formula; space group; case; method; interatomic distance for the most elongated Co–Co neighbor pair under 0% tensile strain [Å]; interatomic distance for the most elongated Co–Co neighbor pair under 1% tensile strain [Å]; interatomic distance for the most elongated Co–Co neighbor pair under 2.5% tensile strain [Å]; interatomic distance for the most elongated Co–Co neighbor pair under 5% tensile strain [Å]; interatomic distance for the most elongated Co–Co neighbor pair under 7.5% tensile strain [Å]; interatomic distance for the most elongated Co–Co neighbor pair under 10% tensile strain [Å]
Co; P6_3/mmc, hexagonal; [0001] tensile test at a constant confining pressure of 8 GPa, other stresses relaxed, stress and strain measured from the hydrostatically compressed state; DFT-PBEsol; 2.415; 2.429; 2.451; 2.488; 2.526; 2.564